First-principles data

Q: What does DFT-r2SCAN give for InIrZr (#62)?
A: The heat of formation is -0.71 eV atom⁻¹.

Q: What does DFT-r2SCAN give for EuSi₂ (europium disilicide) (#141)?
A: The europium 5d occupation number per atom is 1.9, the normalized first moment of the occupied Eu 5d projected density of states about EF is -3.31 eV, the europium 4f occupation number per atom is 6.8, the normalized first moment of the occupied Eu 4f projected density of states about EF is -0.47 eV, the silicon 3p occupation number per atom is 2.8 and the normalized first moment of the occupied Si 3p projected density of states about EF is -3.79 eV.

Q: What does DFT-r2SCAN give for Rh₃CoV₂ (#65)?
A: The imaginary dielectric function ε2 (interband only) at 0.5 eV is 76, the imaginary dielectric function ε2 (interband only) at 0.75 eV is 50, the imaginary dielectric function ε2 (interband only) at 1 eV is 53, the imaginary dielectric function ε2 (interband only) at 1.25 eV is 58, the imaginary dielectric function ε2 (interband only) at 1.5 eV is 54 and the imaginary dielectric function ε2 (interband only) at 2 eV is 44.

Q: What does DFT-r2SCAN give for SnInRu (#129)?
A: The Ru 4d PDOS at EF (states/eV/Ru atom) is 0.41, the In 5s PDOS at EF (states/eV/In atom) is 0.037, the In 5p PDOS at EF (states/eV/In atom) is 0.19, the Sn 5s PDOS at EF (states/eV/Sn atom) is 0.023 and the Sn 5p PDOS at EF (states/eV/Sn atom) is 0.17.

Task: estimate the DFT-HSE06 result for C₁₃H₁₆N₄O₂ (#18).
Answer: computed band-gap energy 4.96 eV

Task: estimate the DFT-r2SCAN result for Os₂EuP₂ (#139).
Answer: real part of the relative permittivity at 633 nm 3.9 and imaginary dielectric function ε2(633 nm) 10

Task: estimate the DFT-r2SCAN result for Co3Rh2 (C2/m).
Answer: density of electronic states at εF 0.85 per eV per atom

Task: estimate the DFT-r2SCAN result for CrAuS₂ (#166).
Answer: average atomic basin volume of gold from Bader analysis 25.6 Å^3, average atomic basin volume of chromium from Bader analysis 9.6 Å^3 and average atomic basin volume of sulfur from Bader analysis 21.0 Å^3

Q: What does DFT-r2SCAN give for Mg₅Sr₄Ba (#123)?
A: The zz component of the Ba electric-field-gradient tensor in its principal axis system is -3.76 ×10²¹ V/m², the asymmetry parameter η of the Ba EFG tensor is 0.00, the Ba NQCC (absolute value) is 21.4 MHz and the highest nuclear quadrupole resonance frequency of barium is 10.7 MHz.

Task: estimate the r2SCAN+rVV10 result for K2AuSb (Cmcm).
Answer: zz component of the K electric-field-gradient tensor in its principal axis system -0.72 ×10²¹ V/m², asymmetry parameter η of the K EFG tensor 0.27, K NQCC (absolute value) 1.05 MHz, highest nuclear quadrupole resonance frequency of potassium 0.529 MHz, zz component of the Sb electric-field-gradient tensor in its principal axis system -14.7 ×10²¹ V/m² and asymmetry parameter η of the Sb EFG tensor 0.06

Task: estimate the r2SCAN shifted to the HSE06 gap result for LaBaON (#26).
Answer: refractive index extrapolated to infinite wavelength 2.21, high-frequency relative permittivity 4.88, refractive index at 589 nm 2.37, long-wavelength birefringence 0.163, 589 nm birefringence 0.227 and lowest photon energy with direct absorption coefficient α_dir ≥ 1 μm⁻¹ 2.59 eV

Q: What does DFT-r2SCAN give for Al₆AgCa₂ (#12)?
A: The spectral width of the indefinite-permittivity range is 0.00 eV and the interband ε2 averaged over 800–2500 nm is 43.

Q: What does DFT-r2SCAN give for CsOsIrP2 (I-4m2)?
A: The heat of formation is -0.68 eV atom⁻¹.

Q: What does DFT-r2SCAN give for ReSrO₄Cl (#12)?
A: The energy above the convex hull is 40 meV atom⁻¹, the energy of cohesion is 5.44 eV atom⁻¹, the ρ is 4.28 g/cm³ and the formation energy with SOC is -2.292 eV atom⁻¹.

Q: What does r2SCAN+U+rVV10 give for CsMn2SnBr8 (P-3)?
A: The modulus of the Mn atomic spin moment with SO coupling is 4.33 μB, the modulus of the Sn atomic spin moment with SO coupling is 0.20 μB and the total spin magnetization with SOC is 9.01 μB per formula unit.

Task: estimate the DFT-r2SCAN result for InPd₄Ta (#12).
Answer: imaginary dielectric function ε2 (interband only) at 0.5 eV 58, imaginary dielectric function ε2 (interband only) at 0.75 eV 48, imaginary dielectric function ε2 (interband only) at 1 eV 32, imaginary dielectric function ε2 (interband only) at 1.25 eV 26, imaginary dielectric function ε2 (interband only) at 1.5 eV 21 and imaginary dielectric function ε2 (interband only) at 2 eV 21

Q: What does r2SCAN+U shifted to the HSE06 gap give for MgFeSnO4 (Imma)?
A: The computed blueshift of the absorption onset from the bandgap is 1.52 eV, the lowest photon energy with direct absorption coefficient α_dir ≥ 10 μm⁻¹ is 4.64 eV, the direct optical absorption coefficient α at λ = 589 nm is 0.47 per μm and the ideal solar cell efficiency for a 0.5 μm thick absorber with direct absorption only is 9.4 %.

Task: estimate the DFT-r2SCAN result for CaPtAs (I41md).
Answer: average atomic basin volume of calcium from Bader analysis 13.6 Å^3, average atomic basin volume of platinum from Bader analysis 27.2 Å^3 and average atomic basin volume of arsenic from Bader analysis 23.5 Å^3

Q: What does DFT-r2SCAN give for PtIr₃ (#123)?
A: The unscreened plasma frequency is 8.04 eV, the rms Fermi velocity ⟨v_F²⟩^(1/2) is 5.93 ×10⁵ m/s, the ρλ is 4.84 ×10⁻¹⁶ Ω m², the min. plasma freq. is 7.21 eV, the maximum plasma frequency is 8.43 eV and the resistivity × MFP along the best axis is 4.32 ×10⁻¹⁶ Ω m².

Task: estimate the DFT-HSE06 result for LiLuTeS (P3m1).
Answer: computed band-gap energy 2.45 eV

Task: estimate the DFT-r2SCAN result for the 151Eu Mössbauer spectrum of Eu5O4(SeO3)2I3 (C2/m).
Answer: average isomer shift relative to EuF₃ -0.5 mm/s

Task: estimate the DFT-r2SCAN result for KCa₂Nb₃O₁₀ (potassium calcium niobate) (#11).
Answer: hydrostatic pressure coefficient of the energy gap 3.9 meV/GPa, computed bandgap volume deformation potential αV -0.29 eV, computed direct-gap volume deformation potential aV -0.29 eV and bulk modulus −V(∂P/∂V) 74.3 GPa
Experiment gives KCa2Nb3O10 (orthorhombic) a bulk modulus of 68.5 GPa (powder, nonhydrostatic compression, no pressure medium, synchrotron X-ray diffraction).

Q: What does r2SCAN+rVV10 give for TlNa₃Cs₂I₆ (#12)?
A: The energy above the convex hull is 47 meV atom⁻¹, the energy of cohesion is 2.75 eV atom⁻¹, the ρ is 4.37 g/cm³ and the formation energy with SOC is -1.385 eV atom⁻¹.

Task: estimate the DFT-r2SCAN result for CoNb₅ (#65).
Answer: average atomic basin volume of niobium from Bader analysis 17.0 Å^3 and average atomic basin volume of cobalt from Bader analysis 16.1 Å^3

Task: estimate the r2SCAN+rVV10 result for SbSiTe₃ (#148).
Answer: electron DOS effective mass 0.17 m₀, CB effective density of states at room temperature 1.8e+18 cm⁻³, energy of the next conduction band above the lowest one 0.46 eV, hole mass 0.58 m₀, m*_DOS,h 1.5 m₀ and valence band effective density of states Nv at room temperature 4.5e+19 cm⁻³

Task: estimate the DFT-r2SCAN result for Rh₂ZrSc (#123) (remark: metallic, and in good metals electrons carry most of the heat).
Answer: electronic thermal conductivity κe at room temperature estimated using the Wiedemann-Franz law 35 W/mK, ratio of bulk to shear moduli (K/G) 6.88, speed of longitudinal sound waves 4.84 km/s, transverse elastic wave velocity vt 1.69 km/s, mean acoustic wave velocity 1.92 km/s, Debye temp. 221 K and theoretical minimum κL 0.69 W/mK

Q: What does DFT-r2SCAN give for GaPt₄MgSc₂ (#166)?
A: The scandium 3d occupation number per atom is 1.8, the normalized first moment of the occupied Sc 3d projected density of states about EF is -3.21 eV, the platinum 5d occupation number per atom is 9.1, the normalized first moment of the occupied Pt 5d projected density of states about EF is -3.63 eV, the gallium 4s occupation number per atom is 1.2 and the normalized first moment of the occupied Ga 4s projected density of states about EF is -7.25 eV.

Task: estimate the DFT-r2SCAN result for Ga₃Ir₂La₂ (#12).
Answer: lightness in the CIE L*a*b* color space 75, color coordinate a* 2, b* 3 and C* 4

Task: estimate the DFT-r2SCAN result for InZn₂Pd₅ (#55).
Answer: imaginary dielectric function ε2 (interband only) at 0.5 eV 34, imaginary dielectric function ε2 (interband only) at 0.75 eV 34, imaginary dielectric function ε2 (interband only) at 1 eV 41, imaginary dielectric function ε2 (interband only) at 1.25 eV 44, imaginary dielectric function ε2 (interband only) at 1.5 eV 41 and imaginary dielectric function ε2 (interband only) at 2 eV 18

Task: estimate the DFT-r2SCAN result for Sr8PtAu2N (P2/m).
Answer: Sr 4d PDOS at EF (states/eV/Sr atom) 0.45, Pt 5d PDOS at EF (states/eV/Pt atom) 0.038, Au 5d PDOS at EF (states/eV/Au atom) 0.021 and N 2p PDOS at EF (states/eV/N atom) 0.20

Q: What does DFT-r2SCAN give for Au₂La₂Ca (#127)?
A: The unscreened intraband plasma energy is 2.92 eV, the lowest plasmon excitation energy is 11.16 eV, the LSPR quality factor −ε′/ε″ (λ = 633 nm) is 0.69, the solar energy absorption of an opaque layer is 37 %, the daylight transmittance of a 10 nm film is 41 % and the spectral width of the indefinite-permittivity range is 0.00 eV.

Task: estimate the DFT-HSE06 result for Rh₂Te₃ (#167).
Answer: computed band-gap energy 0.00 eV